Calculated properties

## PdSe2 (Pa-3), (001) surface, 12.4 Å film
DFT-LDA results
remark: doubtful
electronic DOS in a window of about ±0.2 eV centered on the Fermi energy: 0.479 states/eV per atom

## orthorhombic TaTiGe₂Si₂ (F222, #22)
WC results
electronic DOS in a window of about ±0.4 eV centered on the Fermi energy: 0.297 states/eV per atom

## orthorhombic ordered Zr₀.₂₅Ti₀.₇₅O₂ (C222, #21)
DFT (PBE) results
a-axis lattice constant: 5.449 angstrom
b-axis length: 10.03 angstrom
c: 5.456 angstrom

## hexagonal TaNb₅N₆ (P-62m, #189)
r2SCAN meta-GGA results
a-axis lattice constant: 5.138 angstrom
c: 5.592 angstrom
ρ: 9.474 g/cc
average nearest-neighbor distance ⟨dNN⟩: 2.203 angstrom
average distance from Nb to its 6 nearest neighbors: 2.214 angstrom